First-principles data

Task: estimate the SevenNet-0 (machine-learned potential) result for NiCo2PtAl2 (#115) (remark: doubtful: it relaxed to a cell whose proportions differ from the given one's by over 8%).
Answer: lowest Γ-point phonon frequency excluding acoustic modes (imaginary reported as negative) -75.68 1/cm